[r2SCAN+rVV10] CuRaB2O5 (C2), neutral B vacancy, 27-site supercell, all Δμ = 0 relative to the elemental phases: formation energy = 9.33 eV
[EAM (force field)] Pd5Fe2 (C2/c) (remark: without LO-TO splitting): ω_max(Γ) = 225 1/cm
[HISS] CaScTiPt2 (I-4m2), (100) surface, 8.7 Å film: calculated band gap = 0.00 eV
[r2SCAN meta-GGA] K4H3F (I4/mmm), neutral H vacancy (site 2 of 2), supercell size: 32 atoms: net spin magnetization integrated over the cell = 1 μB, max. atomic spin moment ms = 0.017 μB